Computed values

Q: What does r²SCAN+rVV10 give for a short-circuited TaN(111)/Hf$_{0.5}$Zr$_{0.5}$O$_2$(001)/TaN(111) capacitor with a polar Pca2_1 film and Ta-terminated electrodes (8 cation planes thick, ordered alloy, rock-salt TaN strained to fit the film, abrupt single-domain model, polarization counted from cubic fluorite, with 1/2 O removed and 1/2 F added for each outermost cation at its top interface, polarized toward the top interface, at the interface that the polarization points away from) (remark: not checked against measurements; an electrode reconstructed)?
A: The number of contacts from film Zr to electrode Ta, normalized by interface area is 11.4 per nm², the minimum Zr(film)–Ta(electrode) interatomic distance d$_{min}$ is 2.94 Å and the average Zr(film)–Ta(electrode) bond length is 3.35 Å.